crystal & space group & case & functional & remark & integrated spin density summed over all C sites [electrons] & integrated spin density summed over all Si sites [electrons] \\
\hline
4H-SiC & P63mc & vacancy of Si, 4H polytype, charge -2, spin 1, on the quasi-cubic site of Si, about Cs symmetry & r2SCAN on HSE06 geometries & not fully relaxed & 1.94 & 0.06 \\